DFT results

| Compound | Symmetry | System | Theory | Result |
|---|---|---|---|---|
| BeZnSeTe | Pmm2, no. 25 | (010)-plane biaxial strain: -3%, cell clamped out of plane | r2SCAN meta-GGA | calculated smallest direct gap 1.675 eV |
| In2ZrI6 | P-31m, no. 162 | under an applied pressure of 3 GPa | HSEsol | calculated smallest direct gap 0.700 eV |
| C16H12N2O8PtS4 | P-1 | at 2 GPa | TM | calculated smallest direct gap 1.222 eV |
| RbK2Cu3P2 | R-3m | +1.5% uniaxial strain along [11-20] | PBE0 | calculated smallest direct gap 2.818 eV; energy relative to the unstrained cell 0.438 meV/atom; uniaxial stress, positive in tension 0.379 GPa |
| Hg3Mg5S7Se | P3m1 | +2% biaxial strain in the (0001) plane | PBE0@PBE | calculated smallest direct gap 2.162 eV |
| ferruccite (NaBF4) | Cmcm | +2.4% uniaxial strain along [001] | WC | calculated smallest direct gap 8.353 eV |
| Cs3RbOI2 | Immm, no. 71 | +1% (001) biaxial strain | PBE0 | calculated smallest direct gap 2.715 eV |
| Hf3TiS8 | - | sheet, -1.5% biaxial strain in its plane | HISS | calculated smallest direct gap 1.839 eV |
| K4Ag3AuZr2S8 | C2, no. 5 | -0.8% [001] uniaxial strain | HSE06 hybrid DFT | calculated smallest direct gap 2.653 eV |
| O | Cmcm | - | rev-vdW-DF2 | calculated smallest direct gap 1.054 eV |
| Hg3HfSe2Br6 | P2_1/c, no. 14 | - | HSE06 hybrid DFT | calculated smallest direct gap 3.281 eV |
| In3Al2As2Sb3 | R3m, no. 160 | -2% (0001) biaxial strain | r2SCANh | calculated smallest direct gap 0.262 eV |
| Cs2Hg2Br2I3Cl | Pm | -0.8% uniaxial strain along [001] | DFT (PBEsol) | calculated smallest direct gap 2.071 eV |
| MgLa2SiS6 | R-3, no. 148 | - | r2SCAN meta-GGA | calculated smallest direct gap 1.647 eV |
| NaLiMgZrSe4 | P2/m | - | HSE06 hybrid DFT | calculated smallest direct gap 1.342 eV; hole mass (harmonic mean over directions) 0.473 m_e |
| CuHg2GaS4 | I-42m, no. 121 | - | HSE06 hybrid DFT | calculated smallest direct gap 1.143 eV |